Computed values

We ran r2SCAN meta-GGA on tetragonal Na4TiS4 [P-421c, no. 114] and found that its E(VB) − E(VB−1) is 0.00 eV.